DFT results

a-Ta0.9B0.1O2.4 in contact with Si by dielectric-dependent PBE0 (remark: a learned potential made the glass; this method failed its lab check) -> calculated insulator gap 5.590 eV